{"formula": "Ga₂AsBi", "sg": "P4̄m2", "case": "in the unit cell of In₂AsBi", "xc": "r²SCAN", "N(E) within ~0.2 eV of EF [states/eV per atom]": 0.453, "Fermi-surface average of vF [10⁵ m/s]": 8.680}